compound; symmetry; system; method; result
monoclinic ordered CsGeCl1.5Br1.5; Cm; pressure: 2 GPa; HSE06@PBE; calculated E_g^dir 0.618 eV
Sr2SnTiO6; P4/mmm; at 3 GPa; DFT-LDA; calculated band gap E_g 2.96 eV
ZnSnO2; P4mm; -; LAK; hole effective mass (harmonic mean over directions) 0.869 mₑ
tetragonal ordered Hf0.5Ti0.5V2H4; I-4; -; DFT-LDA; calculated band gap E_g 0.00 eV